Calculated properties

[B3LYP-D4/C-PCM] the second transition state in the aqueous oxidation of the Si-H bond of Si(OH)3-H by H2O2, 3 further explicit waters, etchant at 1 mol/L, multistep oxidation; at this point: H-O forms, Si-H breaks, O-O breaks and H transfer: Si-H distance (bond to the leaving group) = 1.594 Å, magnitude of the imaginary frequency = 643 cm-1
[ωB97X-V] activated complex through which SiH2Cl2 oxidatively adds to Mo(CO)5 in the gas phase to yield MoH(SiHCl2)(CO)5, on the S = 0 spin surface: Si-H distance (breaking bond) = 1.67 Å, Si-H Mayer bond order (breaking bond) = 0.46, Mo-Si distance (forming bond) = 2.63 Å, Mo-Si Mayer bond order (forming bond) = 0.58, Mo-H distance (forming bond) = 1.77 Å, Mo-H Mayer bond order (forming bond) = 0.44
[PBE0-D3(BJ)] gaseous SiH2(NH2Me): Si-H distance (centre to ligand) = 1.530 Å, Si-N distance (centre to ligand) = 2.013 Å, intrinsic atomic orbital charge on the central Si = -0.02 e, Bader charge on the central Si = 1.36 e
[B3LYP-D4/C-PCM] first transition state in the aqueous cleavage of the Si-H bond of Si(AsH2)(SiH3)(OH)-H (a cluster model of silicon with arsenic) by F⁻, 3 further explicit waters, etchant at 1 mol/L, associative path; at this point: Si-F forms: Si-H distance (bond to the leaving group) = 1.486 Å, magnitude of the imaginary frequency = 98 cm-1, Si-F distance (forming bond) = 2.215 Å, angle between the forming bond and the bond to the leaving group = 79 degrees
[ωB97X-D3(BJ)] gas-phase oxidative addition NbCp(CO)3 + SiH4 → NbH(SiH3)Cp(CO)3: Si-H distance (broken bond, in the product) = 2.49 Å, Si-H Mayer bond order (broken bond, in the product) = 0.04, Nb-Si distance (new bond in the product) = 2.61 Å, Nb-Si Mayer bond order (new bond in the product) = 0.85, Nb-H distance (new bond in the product) = 1.79 Å, Nb-H Mayer bond order (new bond in the product) = 0.74
[B3LYP-D4/C-PCM] the second transition state in the aqueous oxidation of the Si-H bond of Si(SiH3)3-H (a cluster model of silicon) by H2O2 with F⁻, 3 further explicit waters, etchant at 1 mol/L, its parts already together, multistep oxidation; at this point: H-O forms, Si-H breaks, O-O breaks and H transfer: Si-H distance (bond to the leaving group) = 1.667 Å, magnitude of the imaginary frequency = 730 cm-1
[B3LYP-D4/C-PCM] second transition state in the aqueous oxidation of the Si-H bond of SiHF2-H by peracetic acid, 3 further explicit waters, etchant at 1 mol/L, multistep oxidation; at this point: H-O forms, Si-H breaks, O-O breaks and H transfer: Si-H distance (bond to the leaving group) = 1.577 Å, magnitude of the imaginary frequency = 584 cm-1
[ωB97X-D3(BJ)] the transition state of the gas-phase oxidative addition PtCl2(CO) + SiH4 → PtH(SiH3)Cl2(CO), singlet path, step 2 of 2: Si-H distance (bond that the reaction breaks) = 2.05 Å, Si-H Mayer bond order (bond that the reaction breaks) = 0.21, Pt-Si distance (bond that the reaction forms) = 2.34 Å, Pt-Si Mayer bond order (bond that the reaction forms) = 0.84, Pt-H distance (bond that the reaction forms) = 1.58 Å, Pt-H Mayer bond order (bond that the reaction forms) = 0.67
[B3LYP-D4/C-PCM] SiH2F–H molecule in an aqueous medium, pre-attack state, target bond denoted by the dash: Si-H distance (bond to the leaving group) = 1.477 Å
[ωB97X-D3(BJ)] the product complex of the gas-phase ligand exchange SiH2I2 + Al(C2H5)3 → SiHI2CH2CH3 + AlH(C2H5)2, singlet: Si-H distance (bond that the reaction breaks) = 2.96 Å, Si-H Mayer bond order (bond that the reaction breaks) = 0.04, Al-C distance (bond that the reaction breaks) = 3.86 Å, Al-C Mayer bond order (bond that the reaction breaks) = 0.00, Si-C distance (bond that the reaction forms) = 1.85 Å, Si-C Mayer bond order (bond that the reaction forms) = 1.11
[B3LYP-D4/C-PCM] second transition state in the aqueous oxidation of the Si-H bond of Si(NH2)3-H (a cluster model of hydrogen-rich nitride or polysilazane) by H2O2, 3 further explicit waters, etchant at 1 mol/L, multistep oxidation; at this point: H transfer: Si-H distance (bond to the leaving group) = 1.486 Å, magnitude of the imaginary frequency = 921 cm-1
[B3LYP-D4/C-PCM] the first transition state in the aqueous cleavage of the Si-H bond of Si(SiH3)3-H (a cluster model of silicon) by OH⁻ with N(CH3)4⁺, 3 further explicit waters, etchant at 1 mol/L, its parts already together, associative path; at this point: Si-O forms: Si-H distance (bond to the leaving group) = 1.483 Å, magnitude of the imaginary frequency = 111 cm-1, Si-O distance (forming bond) = 2.300 Å, angle between the forming bond and the bond to the leaving group = 77 degrees
[ωB97X-D3(BJ)] gaseous SiH2(NH2), name: amidodihydridosilicon: Si-H distance (center to ligand) = 1.491 Å, Si-N distance = 1.727 Å, H-Si-H angle = 111 degrees, H-Si-N angle = 107 degrees
[B3LYP-D4/C-PCM] intermediate in the aqueous oxidation of the Si-H bond of Si(OSiH3)3-H (a cluster model of silicon's native oxide) by H2O2 with F⁻, 3 further explicit waters, etchant at 1 mol/L, its parts already together, multistep oxidation; at this point: adduct: Si-H distance (bond to the leaving group) = 1.483 Å
[B3LYP-D4/C-PCM] second transition state in the aqueous cleavage of the Si-H bond of Si-H on the dimer of a nine-atom cage cut from Si(100) and capped with H (a cluster model of silicon) by F⁻, 3 further explicit waters, etchant at 1 mol/L, associative path; at this point: Si-F forms, Si-O breaks and 3 H transfers: Si-H distance (bond to the leaving group) = 1.532 Å, magnitude of the imaginary frequency = 409 cm-1, Si-F distance (forming bond) = 1.998 Å, angle between the forming bond and the bond to the leaving group = 85 degrees
[ωB97X-D3(BJ)] the gas-phase oxidative addition RhCp(CO) + SiH4 → RhH(SiH3)Cp(CO): Si-H distance (broken bond, in the product) = 2.36 Å, Si-H Mayer bond order (broken bond, in the product) = 0.11, Rh-Si distance (new bond in the product) = 2.31 Å, Rh-Si Mayer bond order (new bond in the product) = 0.89, Rh-H distance (new bond in the product) = 1.56 Å, Rh-H Mayer bond order (new bond in the product) = 0.80
[ωB97X-D3(BJ)] the transition state of the gas-phase protolysis SiHCl3 + N2H4 → SiCl3NHNH2 + H2, singlet path: Si-H distance (breaking bond) = 1.78 Å, Si-H Mayer bond order (breaking bond) = 0.51, H-N distance (breaking bond) = 1.28 Å, H-N Mayer bond order (breaking bond) = 0.41, Si-N distance (forming bond) = 1.84 Å, Si-N Mayer bond order (forming bond) = 0.94
[B3LYP-D4/C-PCM] intermediate in the aqueous oxidation of the Si-H bond of Si(OSiH3)3-H (a cluster model of silicon's native oxide) by peracetic acid with HF, 3 further explicit waters, etchant at 1 mol/L, its parts already together, multistep oxidation; at this point: adduct: Si-H distance (bond to the leaving group) = 1.484 Å
[B3LYP-D4/C-PCM] intermediate in the aqueous cleavage of the Si-H bond of Si(SiH3)2(OH)-H (a cluster model of silicon) by HF, 3 further explicit waters, etchant at 1 mol/L, associative path; at this point: adduct: Si-H distance (bond to the leaving group) = 1.483 Å, Si-F distance (new bond) = 1.943 Å, angle between the new bond and the bond to the leaving group = 84 degrees
[B3LYP-D4/C-PCM] transition state in the aqueous oxidation of the Si-H bond of Si(BH3⁻)(SiH3)(OH)-H (a cluster model of silicon with boron) by peracetic acid, 3 further explicit waters, etchant at 1 mol/L, one-step oxidation; at this point: Si-O forms, H-O forms, Si-H breaks and O-O breaks: Si-H distance (bond to the leaving group) = 1.577 Å, magnitude of the imaginary frequency = 727 cm-1, Si-O distance (forming bond) = 3.007 Å, angle between the forming bond and the bond to the leaving group = 17 degrees
[ωB97X-D3(BJ)] the gas-phase addition MoOCl3 + SiH4 → MoH(SiH3O)Cl3: Si-H distance (broken bond, in the product) = 4.57 Å, Si-H Mayer bond order (broken bond, in the product) = 0.00, Mo-H distance (new bond in the product) = 1.65 Å, Mo-H Mayer bond order (new bond in the product) = 0.93, Si-O distance (new bond in the product) = 1.69 Å, Si-O Mayer bond order (new bond in the product) = 0.90
[B3LYP-D4/C-PCM] the first intermediate in the aqueous cleavage of the Si-H bond of Si(GeH3)(SiH3)(OH)-H (a cluster model of SiGe) by F⁻, 3 further explicit waters, etchant at 1 mol/L, associative path; at this point: adduct: Si-H distance (bond to the leaving group) = 1.491 Å, Si-F distance (new bond) = 1.809 Å, angle between the new bond and the bond to the leaving group = 89 degrees
[ωB97X-D3(BJ)] gas-phase oxidative addition Rh(EtCp)(CO) + SiH4 → RhH(EtCp)(SiH3)(CO): Si-H distance (broken bond, in the product) = 2.34 Å, Si-H Mayer bond order (broken bond, in the product) = 0.12, Rh-Si distance (new bond in the product) = 2.31 Å, Rh-Si Mayer bond order (new bond in the product) = 0.88, Rh-H distance (new bond in the product) = 1.56 Å, Rh-H Mayer bond order (new bond in the product) = 0.80
[ωB97X-D3(BJ)] pre-reaction complex of the gas-phase insertion SiH3N(CH3)2 + SiCl2 → CH3N(CH3)SiH2SiHCl2, calculated as a singlet: Si-H distance (bond that the reaction breaks) = 1.47 Å, Si-H Mayer bond order (bond that the reaction breaks) = 0.97, Si-Si distance (bond that the reaction forms) = 3.25 Å, Si-Si Mayer bond order (bond that the reaction forms) = 0.04, Si-H distance (bond that the reaction forms) = 3.42 Å, Si-H Mayer bond order (bond that the reaction forms) = 0.00
[ωB97X-D3(BJ)] gas-phase SiH3N(CH3)2···AlI3 adduct formed prior to ligand exchange to SiH2IN(CH3)2 and AlHI2, calculated as a singlet: Si-H distance (bond that the reaction breaks) = 1.47 Å, Si-H Mayer bond order (bond that the reaction breaks) = 0.96, Al-I distance (bond that the reaction breaks) = 2.48 Å, Al-I Mayer bond order (bond that the reaction breaks) = 1.11, Si-I distance (bond that the reaction forms) = 3.64 Å, Si-I Mayer bond order (bond that the reaction forms) = 0.06
[ωB97X-D3(BJ)] gaseous SiH2(OMe)2, name: dimethoxysilane: Si-H distance (center to ligand) = 1.482 Å, Si-O distance (center to ligand) = 1.640 Å, H-Si-H angle = 113 degrees, smallest H-Si-O angle = 105 degrees, largest H-Si-O angle = 111 degrees, O-Si-O angle = 113 degrees
[ωB97X-D3(BJ)] gaseous SiH3(SiMe3)⁺, doublet, cation of: (trimethylsilyl)silane: Si-H distance (center to ligand) = 1.477 Å, Si-Si distance = 2.638 Å, H-Si-H angle (at the central atom) = 117 degrees, H-Si-Si angle (at the central atom) = 101 degrees
[B3LYP-D4/C-PCM] the intermediate in the aqueous cleavage of the Si-H bond of Si(GeH3)(SiH3)2-H (a cluster model of SiGe) by F⁻, 3 further explicit waters, etchant at 1 mol/L, associative path; at this point: adduct: Si-H distance (bond to the leaving group) = 1.488 Å, Si-F distance (new bond) = 1.904 Å, angle between the new bond and the bond to the leaving group = 87 degrees
[B3LYP-D4/C-PCM] first transition state in the aqueous cleavage of the Si-H bond of Si(SiH3)2(OH)-H (a cluster model of silicon) by OH⁻, 3 further explicit waters, etchant at 1 mol/L, associative path; at this point: Si-O forms: Si-H distance (bond to the leaving group) = 1.518 Å, magnitude of the imaginary frequency = 118 cm-1, Si-O distance (forming bond) = 2.356 Å, angle between the forming bond and the bond to the leaving group = 176 degrees
[ωB97X-D3(BJ)] gaseous SiHMe(OEt), name: ethoxohydrido(methyl)silicon: Si-H distance (center to ligand) = 1.504 Å, Si-C distance (center to ligand) = 1.868 Å, Si-O distance = 1.652 Å, C-Si-H angle = 111 degrees, C-Si-O angle = 107 degrees, H-Si-O angle = 109 degrees
[ωB97X-D3(BJ)] the gas-phase insertion SiHCl3 + SiF2 → SiHF2SiCl3: Si-H distance (reacting bond in the first reactant) = 1.47 Å, Si-H Mayer bond order (reacting bond in the first reactant) = 0.94, Hirshfeld charge on the Si in the first reactant = 0.35 e
[B3LYP-D4/C-PCM] third transition state in the aqueous cleavage of the Si-H bond of Si(GeH3)(OH)2-H (a cluster model of SiGe) by F⁻, 3 further explicit waters, etchant at 1 mol/L, associative path; at this point: H transfer: Si-H distance (bond to the leaving group) = 4.209 Å, magnitude of the imaginary frequency = 251 cm-1